Relaxed structures from a DFT study of Sn on Cd's site at the Te core of the 30° Shockley partial in CdTe (F-43m)

They can include metastable forms and reference structures, such as a clean host or a free molecule. Learned potentials proposed many of the starting structures, and made any amorphous part.

The defect in the dipole's cell (Cd287SnTe288), relaxed in r2SCAN:
576
Lattice="24.8616 -22.7179 1.0841 23.4425 22.7179 -1.3517 0 0 18.5481" pbc="T T T"
Cd 33.165 11.872 -0.665
Cd 17.099 11.757 -0.555
Te 17.125 14.62 -0.553
Te 27.884 7.085 -0.456
Cd 22.486 8.002 -0.45
Cd 30.538 8.059 -0.529
Te 22.478 10.847 -0.489
Te 30.509 10.883 -0.55
Cd 25.153 11.802 -0.489
Te 25.173 14.64 -0.462
Cd 19.817 15.554 -0.473
Cd 27.851 15.61 -0.504
Cd 27.953 4.255 -0.36
Te 19.879 18.406 -0.39
Te 27.897 18.442 -0.418
Cd 22.576 19.371 -0.37
Te 30.876 -0.513 -0.133
Cd 17.447 0.375 -0.056
Cd 25.516 0.467 -0.14
Cd 33.484 0.515 -0.13
Te 20.355 -4.251 0.127
Cd 31.101 -3.354 0.106
Cd 23.013 -3.31 0.058
Te 36.62 -4.212 0.201
Te 17.765 -8.035 0.346
Cd 36.601 -7.099 0.32
Cd 15.04 -3.242 0.343
Cd 12.415 -7.074 0.615
Cd 39.329 -3.387 0.606
Te 9.737 -8.034 0.734
Te 12.398 -4.28 0.689
Cd 7.139 -3.29 0.849
Te 39.59 -0.507 0.911
Te 47.585 -0.502 0.856
Cd 44.942 0.47 0.919
Te 7.238 -0.459 0.963
Cd 4.602 0.482 1.082
Te 4.884 3.311 1.318
Cd 7.603 4.245 1.335
Cd 39.952 4.379 1.325
Te 7.667 7.097 1.435
Te 39.928 7.18 1.409
Cd 10.383 7.971 1.549
Cd 37.232 0.758 1.566
Te 13.121 3.176 1.619
Te 37.25 3.513 1.636
Cd 34.533 8.131 1.626
Te 34.519 10.939 1.641
Cd 13.09 11.784 1.634
Te 15.765 7.034 1.734
Cd 15.778 4.166 1.783
Te 31.897 7.113 1.786
Cd 18.441 7.976 1.82
Te 18.448 10.835 1.773
Te 26.501 10.865 1.829
Cd 21.128 11.776 1.828
Cd 29.169 11.833 1.775
Te 21.156 14.625 1.846
Te 29.181 14.661 1.808
Te 21.262 3.309 1.931
Cd 31.932 4.294 1.866
Te 23.857 7.08 1.874
Cd 26.524 8.03 1.86
Cd 23.84 15.581 1.86
Te 23.895 18.422 1.942
Cd 26.582 19.399 1.908
Cd 13.6 0.305 1.99
Te 29.308 3.291 1.965
Cd 23.928 4.241 1.965
Te 26.874 -0.492 2.188
Te 34.869 -0.503 2.2
Cd 21.503 0.484 2.165
Cd 29.521 0.467 2.17
Te 18.872 -0.486 2.256
Cd 24.403 -18.446 2.445
Te 24.38 -4.253 2.379
Te 32.495 -4.27 2.439
Cd 27.049 -3.326 2.37
Te 21.715 -19.42 2.517
Te 24.475 -15.608 2.531
Cd 27.167 -14.667 2.498
Te 27.191 -11.825 2.492
Cd 29.875 -10.891 2.534
Te 21.782 -8.028 2.544
Te 29.853 -8.04 2.492
Cd 24.452 -7.087 2.482
Cd 32.542 -7.134 2.547
Cd 35.184 -3.373 2.482
Cd 19.003 -3.309 2.45
Cd 19.175 -14.616 2.625
Te 35.273 -11.876 2.607
Cd 21.82 -10.856 2.573
Te 16.367 -4.284 2.625
Te 19.142 -11.799 2.667
Te 37.95 -8.057 2.652
Cd 16.418 -7.091 2.67
Cd 13.754 -10.848 2.84
Cd 40.646 -7.16 2.847
Te 13.752 -8.041 2.914
Te 40.699 -4.291 2.921
Cd 43.414 -3.37 3.014
Cd 11.123 -3.28 3.036
Cd 8.411 -7.078 3.061
Te 8.441 -4.262 3.151
Te 43.59 -0.52 3.225
Cd 40.981 0.515 3.235
Te 11.19 -0.476 3.326
Cd 8.58 0.53 3.263
Te 3.265 -0.479 3.399
Cd 0.618 0.475 3.451
Te 41.183 3.317 3.627
Te 8.951 3.339 3.665
Cd 38.583 8.117 3.739
Cd 11.72 4.173 3.866
Te 11.705 7.041 3.895
Te 35.896 7.212 3.935
Cd 35.85 4.418 3.965
Cd 14.401 7.95 4.048
Te 14.414 10.826 3.972
Cd 33.175 11.875 3.972
Te 17.212 3.28 4.144
Cd 30.541 8.063 4.107
Te 22.48 10.851 4.15
Te 30.516 10.887 4.086
Cd 17.095 11.763 4.087
Cd 25.155 11.804 4.149
Te 17.125 14.625 4.086
Cd 27.852 15.613 4.133
Te 33.282 3.318 4.192
Cd 19.878 4.224 4.242
Te 19.817 7.071 4.151
Te 27.886 7.09 4.179
Cd 22.492 8.007 4.19
Te 25.174 14.642 4.175
Cd 19.818 15.555 4.166
Te 19.879 18.407 4.248
Te 27.898 18.445 4.216
Te 25.304 3.303 4.295
Cd 27.955 4.26 4.274
Cd 22.576 19.369 4.269
Te 14.906 -0.506 4.5
Te 22.869 -0.458 4.493
Te 30.875 -0.51 4.504
Cd 25.523 0.475 4.494
Cd 33.484 0.514 4.508
Cd 17.526 0.47 4.579
Cd 28.42 -18.48 4.723
Te 28.421 -4.264 4.701
Cd 31.1 -3.35 4.743
Cd 23.01 -3.283 4.677
Te 25.711 -19.41 4.757
Cd 20.429 -18.434 4.844
Te 28.514 -15.642 4.789
Cd 31.203 -14.684 4.841
Te 31.266 -11.83 4.827
Cd 25.834 -10.871 4.786
Te 25.806 -8.031 4.803
Cd 28.487 -7.108 4.803
Te 20.367 -4.259 4.766
Te 36.621 -4.213 4.835
Te 20.471 -15.606 4.936
Cd 23.154 -14.649 4.853
Te 23.154 -11.813 4.889
Cd 33.956 -10.922 4.924
Te 33.923 -8.05 4.873
Cd 20.431 -7.083 4.865
Cd 15.028 -3.283 4.946
Cd 17.764 -10.855 4.973
Te 17.767 -8.041 4.982
Cd 36.603 -7.099 4.954
Te 15.093 -11.792 5.147
Cd 39.331 -3.391 5.24
Cd 12.42 -7.085 5.251
Te 12.396 -4.281 5.349
Te 9.738 -8.031 5.372
Cd 7.14 -3.29 5.479
Te 39.589 -0.512 5.542
Te 47.583 -0.504 5.496
Te 7.251 -0.457 5.588
Cd 44.939 0.464 5.554
Cd 4.613 0.494 5.724
Cd 12.493 0.299 5.826
Te 4.884 3.325 5.967
Cd 7.612 4.243 5.996
Cd 39.948 4.375 5.96
Te 39.918 7.175 6.045
Te 7.663 7.099 6.086
Cd 37.233 0.758 6.2
Te 13.036 3.165 6.184
Cd 10.386 7.956 6.234
Te 37.246 3.512 6.27
Cd 34.535 8.134 6.264
Te 34.525 10.941 6.281
Cd 13.073 11.788 6.278
Cd 15.745 4.071 6.44
Te 15.74 6.969 6.373
Te 31.898 7.118 6.423
Te 18.437 10.813 6.409
Cd 29.171 11.831 6.411
Te 29.179 14.658 6.445
Cd 31.935 4.299 6.503
Te 23.862 7.081 6.512
Cd 18.408 7.948 6.459
Cd 26.529 8.031 6.498
Te 26.503 10.865 6.466
Cd 21.116 11.764 6.466
Te 21.152 14.616 6.484
Cd 23.836 15.576 6.497
Cd 26.584 19.395 6.545
Te 21.272 3.306 6.576
Te 29.31 3.299 6.601
Cd 23.935 4.243 6.605
Te 23.896 18.418 6.58
Te 26.876 -0.479 6.825
Te 34.871 -0.502 6.837
Cd 21.517 0.477 6.807
Cd 29.523 0.476 6.807
Te 18.885 -0.48 6.888
Te 27.293 -11.885 6.988
Te 24.372 -4.204 7.003
Cd 27.055 -3.314 7.008
Cd 24.399 -18.447 7.08
Cd 27.18 -14.715 7.104
Cd 29.94 -10.885 7.139
Te 29.858 -8.035 7.126
Cd 24.432 -7.029 7.084
Te 32.5 -4.264 7.074
Cd 35.19 -3.373 7.118
Cd 18.993 -3.306 7.071
Te 21.712 -19.427 7.152
Te 24.472 -15.61 7.167
Cd 21.755 -10.855 7.175
Te 21.783 -8.027 7.183
Cd 32.546 -7.127 7.177
Cd 19.166 -14.621 7.262
Te 35.258 -11.884 7.269
Te 19.089 -11.806 7.285
Te 37.946 -8.054 7.29
Cd 16.422 -7.081 7.301
Te 16.36 -4.277 7.259
Cd 13.763 -10.846 7.485
Cd 40.644 -7.158 7.486
Te 13.757 -8.038 7.554
Te 40.697 -4.29 7.56
Cd 8.408 -7.079 7.701
Cd 43.413 -3.368 7.652
Cd 11.085 -3.221 7.665
Te 8.426 -4.265 7.788
Te 43.589 -0.519 7.864
Cd 8.646 0.424 7.902
Cd 40.972 0.497 7.873
Te 3.268 -0.481 8.03
Cd 0.622 0.478 8.086
Te 11.235 -0.49 8.156
Te 8.932 3.278 8.312
Te 41.161 3.299 8.265
Cd 38.586 8.121 8.378
Cd 11.705 4.03 8.523
Te 11.712 6.947 8.547
Cd 35.858 4.424 8.603
Te 35.899 7.217 8.573
Te 14.408 10.814 8.603
Cd 33.174 11.872 8.609
Cd 14.381 7.937 8.67
Cd 30.541 8.062 8.745
Te 30.516 10.886 8.724
Cd 17.09 11.755 8.719
Te 17.122 14.619 8.721
Te 17.201 3.228 8.788
Te 33.288 3.329 8.83
Te 19.812 7.06 8.781
Te 27.886 7.09 8.818
Cd 22.487 8.001 8.823
Te 22.479 10.846 8.785
Cd 25.154 11.801 8.785
Te 25.173 14.64 8.812
Cd 19.814 15.553 8.801
Cd 27.851 15.611 8.77
Te 25.305 3.302 8.935
Cd 19.849 4.209 8.87
Cd 27.956 4.259 8.914
Te 19.878 18.405 8.884
Te 27.897 18.443 8.855
Cd 22.575 19.369 8.904
Te 14.866 -0.557 8.96
Te 22.867 -0.467 9.143
Te 30.886 -0.489 9.141
Cd 25.519 0.474 9.135
Cd 33.496 0.528 9.144
Cd 17.45 0.373 9.217
Te 28.447 -4.22 9.337
Cd 23.011 -3.298 9.334
Te 25.711 -19.406 9.393
Cd 28.412 -18.451 9.369
Te 25.81 -7.823 9.437
Cd 28.533 -7.058 9.442
Te 20.358 -4.25 9.4
Cd 31.126 -3.323 9.381
Cd 20.406 -18.473 9.481
Te 28.489 -15.605 9.452
Cd 23.109 -14.716 9.492
Cd 31.188 -14.674 9.48
Te 22.918 -11.898 9.535
Te 31.223 -11.818 9.495
Sn 25.811 -10.882 9.472
Te 33.916 -8.04 9.509
Cd 20.427 -7.074 9.503
Te 36.62 -4.213 9.475
Te 20.427 -15.651 9.573
Cd 17.788 -10.852 9.63
Cd 33.92 -10.908 9.569
Te 17.766 -8.037 9.62
Cd 36.602 -7.1 9.594
Cd 15.046 -3.247 9.617
Te 15.109 -11.787 9.791
Cd 12.419 -7.076 9.889
Cd 39.329 -3.393 9.881
Te 9.74 -8.034 10.007
Te 12.402 -4.282 9.963
Cd 7.137 -3.286 10.123
Te 47.586 -0.503 10.13
Te 7.234 -0.454 10.236
Te 39.59 -0.515 10.19
Cd 44.941 0.463 10.195
Cd 4.6 0.493 10.36
Te 4.875 3.325 10.601
Cd 7.597 4.249 10.612
Cd 39.946 4.374 10.601
Te 7.658 7.103 10.714
Te 39.917 7.174 10.686
Cd 37.234 0.756 10.842
Cd 10.376 7.975 10.826
Te 13.12 3.176 10.889
Te 37.245 3.51 10.912
Cd 34.535 8.133 10.903
Te 34.525 10.94 10.919
Cd 13.077 11.782 10.911
Te 15.763 7.033 11.005
Te 18.446 10.833 11.044
Cd 29.172 11.833 11.048
Cd 15.777 4.165 11.055
Cd 31.935 4.298 11.142
Te 23.858 7.081 11.148
Te 31.898 7.117 11.062
Cd 18.44 7.975 11.092
Cd 26.525 8.031 11.135
Te 26.503 10.865 11.102
Cd 21.126 11.775 11.1
Te 21.155 14.624 11.12
Te 29.182 14.661 11.081
Cd 23.839 15.58 11.134
Te 21.264 3.308 11.207
Te 29.31 3.299 11.24
Cd 23.929 4.242 11.241
Te 23.894 18.422 11.217
Cd 26.581 19.398 11.181
Cd 13.598 0.304 11.259
Cd 21.506 0.482 11.447
Cd 29.523 0.474 11.446
Te 18.874 -0.486 11.531
Te 26.876 -0.481 11.464
Te 34.87 -0.503 11.475
Cd 27.051 -3.316 11.646
Cd 24.402 -18.448 11.72
Te 32.501 -4.266 11.714
Te 24.37 -4.208 11.674
Cd 19.008 -3.309 11.726
Te 21.714 -19.427 11.792
Te 24.473 -15.611 11.804
Cd 27.181 -14.713 11.805
Cd 29.935 -10.887 11.844
Te 21.78 -8.026 11.82
Te 29.858 -8.037 11.768
Cd 32.546 -7.13 11.823
Cd 24.434 -7.035 11.79
Cd 35.19 -3.372 11.76
Cd 19.164 -14.622 11.901
Te 35.256 -11.872 11.893
Cd 21.744 -10.853 11.892
Te 37.947 -8.058 11.927
Cd 16.422 -7.096 11.947
Te 16.372 -4.288 11.901
Te 27.284 -11.882 11.958
Te 19.082 -11.807 11.966
Cd 13.764 -10.85 12.123
Cd 40.644 -7.162 12.122
Te 13.755 -8.042 12.19
Te 40.698 -4.293 12.198
Cd 8.413 -7.079 12.333
Cd 43.413 -3.371 12.289
Cd 11.125 -3.281 12.307
Te 8.442 -4.263 12.421
Te 43.59 -0.521 12.503
Cd 8.581 0.53 12.535
Cd 40.981 0.513 12.512
Te 11.19 -0.478 12.597
Te 3.264 -0.479 12.672
Cd 0.617 0.475 12.726
Te 8.951 3.339 12.936
Te 41.183 3.317 12.902
Cd 38.583 8.116 13.019
Cd 11.721 4.172 13.138
Cd 35.851 4.417 13.244
Te 11.705 7.041 13.167
Te 35.896 7.21 13.213
Te 14.414 10.826 13.244
Cd 33.176 11.874 13.246
Cd 14.401 7.95 13.32
Te 17.212 3.279 13.417
Te 19.816 7.072 13.423
Cd 30.541 8.063 13.383
Te 22.48 10.851 13.421
Te 30.517 10.887 13.361
Cd 17.095 11.762 13.359
Cd 25.155 11.804 13.422
Te 17.125 14.624 13.361
Te 25.174 14.642 13.448
Cd 19.818 15.555 13.44
Cd 27.852 15.612 13.406
Te 33.283 3.317 13.468
Cd 19.877 4.225 13.515
Te 27.886 7.09 13.455
Cd 22.492 8.007 13.463
Te 19.878 18.406 13.523
Te 27.898 18.443 13.488
Cd 22.575 19.37 13.543
Te 25.304 3.303 13.571
Cd 27.955 4.26 13.551
Te 14.906 -0.507 13.769
Te 22.868 -0.457 13.781
Te 30.874 -0.511 13.779
Cd 25.522 0.475 13.771
Cd 33.483 0.513 13.782
Cd 17.525 0.47 13.852
Te 25.711 -19.41 14.033
Cd 28.42 -18.48 14.023
Te 20.366 -4.257 14.047
Te 28.421 -4.265 13.973
Cd 31.099 -3.351 14.015
Cd 23.01 -3.281 13.989
Cd 20.428 -18.435 14.116
Te 28.512 -15.642 14.118
Cd 31.202 -14.685 14.127
Cd 23.153 -14.65 14.128
Te 33.923 -8.051 14.149
Te 25.806 -8.033 14.078
Cd 20.43 -7.08 14.142
Cd 28.487 -7.109 14.079
Te 36.623 -4.212 14.113
Te 20.47 -15.607 14.208
Te 23.15 -11.814 14.161
Te 31.261 -11.83 14.163
Cd 25.831 -10.871 14.167
Cd 33.952 -10.924 14.227
Cd 36.603 -7.099 14.23
Cd 15.028 -3.284 14.217
Cd 17.763 -10.854 14.295
Te 17.767 -8.04 14.265
Te 15.093 -11.792 14.439
Cd 12.42 -7.087 14.525
Cd 39.332 -3.387 14.517
Te 9.738 -8.032 14.645
Te 12.397 -4.283 14.621
Cd 7.141 -3.294 14.751
Te 39.591 -0.508 14.822
Te 47.581 -0.503 14.771
Cd 44.939 0.469 14.831
Te 7.254 -0.462 14.859
Cd 4.615 0.481 14.999
Cd 12.495 0.296 15.097
Cd 39.952 4.378 15.236
Te 4.895 3.309 15.25
Cd 7.618 4.238 15.272
Te 39.929 7.179 15.322
Te 7.672 7.092 15.364
Cd 37.232 0.758 15.478
Te 13.037 3.163 15.455
Te 37.251 3.512 15.548
Cd 10.392 7.95 15.511
Cd 34.533 8.131 15.54
Te 15.742 6.968 15.645
Te 34.521 10.939 15.559
Cd 13.084 11.789 15.555
Cd 15.745 4.071 15.712
Te 31.897 7.114 15.699
Cd 18.408 7.949 15.731
Te 18.44 10.813 15.68
Te 26.501 10.864 15.739
Cd 21.118 11.764 15.738
Cd 29.169 11.831 15.683
Te 29.177 14.657 15.718
Cd 31.932 4.294 15.779
Te 23.861 7.081 15.786
Cd 26.528 8.03 15.772
Te 21.153 14.616 15.757
Cd 23.836 15.575 15.771
Cd 26.583 19.389 15.819
Te 21.27 3.31 15.852
Te 29.308 3.292 15.876
Cd 23.934 4.243 15.88
Te 23.895 18.417 15.854
Te 26.872 -0.491 16.101
Te 34.869 -0.504 16.111
Cd 21.512 0.483 16.088
Cd 29.519 0.467 16.083
Te 18.882 -0.478 16.164
Te 24.381 -4.252 16.297
Te 32.495 -4.269 16.348
Cd 18.988 -3.305 16.349
Cd 27.05 -3.326 16.284
Te 21.712 -19.42 16.427
Cd 24.4 -18.446 16.355
Te 24.473 -15.608 16.439
Cd 27.164 -14.667 16.414
Te 29.853 -8.039 16.401
Cd 24.452 -7.086 16.395
Cd 35.185 -3.374 16.394
Cd 19.175 -14.616 16.537
Te 27.188 -11.825 16.46
Cd 21.819 -10.855 16.485
Cd 29.873 -10.89 16.45
Te 21.782 -8.028 16.459
Cd 32.541 -7.132 16.452
Te 16.354 -4.273 16.535
Te 35.272 -11.89 16.553
Te 19.142 -11.8 16.584
Te 37.948 -8.054 16.565
Cd 16.418 -7.076 16.579
Cd 13.756 -10.844 16.77
Te 13.755 -8.037 16.83
Cd 40.645 -7.157 16.76
Te 40.698 -4.289 16.835
Cd 43.413 -3.367 16.926
Cd 11.084 -3.223 16.937
Cd 8.407 -7.082 16.974
Te 8.426 -4.268 17.061
Te 43.589 -0.517 17.139
Cd 40.98 0.515 17.148
Cd 8.647 0.418 17.175
Te 3.265 -0.488 17.303
Te 11.237 -0.493 17.427
Cd 0.622 0.479 17.36
Te 41.183 3.318 17.539
Te 8.94 3.271 17.586
Cd 38.589 8.122 17.653
Cd 11.71 4.025 17.797
Te 11.72 6.941 17.821
Te 35.902 7.214 17.848
Cd 35.855 4.42 17.878
Cd 14.387 7.936 17.944
Te 14.42 10.813 17.877
Te 17.199 3.23 18.062
Te 33.286 3.319 18.104
Cd 19.846 4.214 18.145
Te 19.811 7.064 18.056
Te 14.863 -0.553 18.236
Te 25.303 3.296 18.209
Te 22.866 -0.478 18.416
Cd 28.415 -18.455 18.642
Te 28.423 -4.268 18.611
Te 25.712 -19.406 18.667
Te 28.495 -15.612 18.726
Te 25.807 -8.032 18.715
Cd 28.487 -7.113 18.715
Cd 20.429 -18.434 18.755
Te 20.473 -15.607 18.847
Cd 31.191 -14.676 18.754
Cd 23.157 -14.649 18.765
Te 23.151 -11.816 18.799
Te 31.225 -11.822 18.768
Cd 25.83 -10.871 18.751
Cd 33.92 -10.909 18.843
Te 33.916 -8.042 18.783
Cd 20.427 -7.075 18.778
Cd 17.799 -10.851 18.907
Te 15.119 -11.786 19.067
